Simulation summary

Compound & Case & Functional & Remark & Lowest stable charge [e] \\
\hline
β-SiC & Re on the C site (Re$_{C}$) & HSE06 & a further charge may be stable & 0.00 \\